Calculations on a carbon-for-nitrogen substitution (site 3 of 4) in InN₂Sc (P2/m) (1 in 12) with SevenNet-0 (machine-learned potential) yield a substitution energy of 2.07 eV.

With PBE, we obtain for a (101̄0)-oriented surface of w-boron nitride (P6₃mc) (13.3 Å film) an ionisation energy of 6.46 eV.

With rSCAN, we obtain for a carbon-for-boron substitution in B₂LiRh (P6̄m2) (1 in 12) (remark: doubtful: the average over energy may be far from the value at the Fermi level itself, and can even change the other way) an electronic DOS in a window of about ±0.4 eV centered on the Fermi energy of 0.346 states/eV per atom.

Calculations on a (112̄0)-oriented surface of Al₂CS (R3m) (5.2 Å film) with PBEsol yield an average nearest-neighbor distance of 1.999 Å, a film thickness (nucleus to nucleus) of 3.812 Å and a shortest interatomic distance d_min of 1.855 Å.

With LDA (VWN), we obtain for W2S3Se (Pm) a calculated minimum direct energy gap of 1.507 eV.

Measurements on GaTe (monoclinic, C2/m) find a density of 5.44 g/cm³. With r2SCAN+D3(BJ), we obtain for gallium(II) telluride (R3m) an a of 4.070 Å, a lattice parameter c of 25.39 Å, a density ρ of 5.398 g cm⁻³, an average nearest-neighbor distance of 2.545 Å and an average spacing between adjacent layers of 8.462 Å.

With LDA, we obtain for HZO (P4̄m2) (under -0.75% of biaxial strain in the (001) plane) an a of 3.518 Å and a lattice parameter c of 5.109 Å.

With PBE, we obtain for AlAs₂Ga₂P (P3m1) an a of 4.005 Å, a lattice parameter c of 9.800 Å, a density ρ of 4.237 g cm⁻³, an average nearest-neighbor distance of 2.432 Å and a shortest interatomic distance d_min of 2.385 Å.

With r2SCAN, we obtain for a carbon-for-nitrogen substitution (site 2 of 2) in β-silicon nitride (6.25% C) an a of 7.665 Å, a lattice parameter c of 2.901 Å, an average distance from the dopant site to its 3 nearest neighbors of 1.814 Å and a volume change per atom of 1.454 %.

Calculations on a (010)-oriented surface of nickel diantimonide (Pnnm) (9.4 Å film) with PBEsol yield an electronic DOS in a window of about ±0.2 eV centered on the Fermi energy of 0.531 states/eV per atom.

With PBEsol, we obtain for a (010)-oriented surface of calcium magnesium silicide (Pnma) (11.0 Å film) an electron affinity (EA) of 3.34 eV.

Calculations on the (100) surface of RbC2N3 (Pbcm) (8.6 Å film) with PET-MAD-S 1.6 (machine-learned potential) yield a γ_surf of 0.21 J/m2.

With PBEsol, we obtain for a neutral zirconium-on-titanium antisite defect (5-fold site) in O₉Pb₃Ti₂Zr (Pm) (30-atom cell) a calculated largest gap near E_F of 2.218 eV and a calculated HOMO-LUMO gap of 2.218 eV.

Calculations on the (11-20) surface of wurtzite InN (P63mc) (5.4 Å film) with PBE yield an ionisation energy of 5.19 eV.

With PBE, we obtain for Ge₃SSe₃Sn₃Te₂ (Amm2) (remark: doubtful: it includes the strain energy of another functional's geometry) an alloy formation enthalpy from the Amm2 parent compounds SnGeSeTe and SnGeSeS of 10.63 meV/atom.

Calculations on a (010)-oriented film of NiPtSi₂ (about 11 Å thick (on the ordered crystal's own axes), with Al for the outermost Si) with LDA yield a vacuum work function of 4.38 eV.